orthorhombic Sr$_{2}$CaAlO$_{4}$F (Ima2, No. 46), (101) facet by r2SCAN => specific surface energy 1.00 J m-2
tetragonal BaRh$_{8}$Ga$_{6}$Bi$_{2}$ (P4/mmm, No. 123) by r2SCAN => compression modulus 104 GPa
orthorhombic InAl$_{3}$Sb$_{4}$ (Pmn2$_{1}$, No. 31) by r2SCAN => cell volume per atom 30.7 Å³/atom
Tl2BiO(BO3) (P-1) by r2SCAN => cell volume per atom 18.7 Å³/atom